Computed values

Compound; Space group; System; Method; Remark; Result; lab value
monoclinic LiAg₂Cu₂Cl₅; Cm; -; PBEsol; -; volume 20.9 Å³ per atom; -
tetragonal SrCaTi₂O₆; I-42m; neutral V_Ca center, 40-atom cell, chemical potentials of the pure elements; SevenNet-l3i5 (machine-learned potential); -; defect formation energy 8.07 eV; -
ScInN2; P4/mmm; (110) surface, 9.2 Å film; HSE06; -; ionization potential 4.23 eV; -
Cu; Fm-3m; (110) surface, 3.8 Å film; LDA; -; work function 4.72 eV; work function = 4.7 eV (fcc, (110) face)
Cd2HgZnTe4; P3m1; neutral Hg-on-Zn antisite, 32-atom cell; r²SCAN; -; "mean outward shift of the defect site's first shell of neighbours 0.135 Å; largest shift of a host atom 0.158 Å"; -
tetragonal TaTiRu₂ (110) surface; P4/mmm; film 8.8 angstroms in thickness; PBEsol; -; density of states within about 0.2 eV of the Fermi level 0.727 states/eV per atom; -
orthorhombic Lu₂FeNi₃B₄C₂; C222; -; LDA; -; volume 10.0 Å³ per atom; -
monoclinic La₂BrCl₅; Pm; -; PBE; doubtful: it includes the strain energy of another functional's geometry; energy of mixing from LaCl3 and LaBr3 in the P63/m structure 3.029 meV/atom; -
tetragonal CaIn₂Si₂; P4mm; Mg_In center, Mg doping level: 25%; WC; doubtful; density of states within about 0.4 eV of the Fermi level 0.298 states/eV per atom; -
trigonal SnSi₃ (11-20) surface; P3m1; slab thickness 6.0 Å, H-passivated; MACE-MPA-0 (machine-learned potential); -; surface energy relative to the bulk and H2 molecules 0.076 J/m²; -
hexagonal MoN; P6₃/mmc; Nb_Mo center (site 1 of 2), doped at 1 in 16, biaxially strained by -0.8% in the (0001) plane; PBEsol; -; density of states within about 0.4 eV of the Fermi level 0.376 states/eV per atom; -
tetragonal Mg₃Zn₂O₅; I4/mmm; -; MACE-MPA-0+D3(BJ) (machine-learned potential); -; energy of formation -2.37 eV per atom; -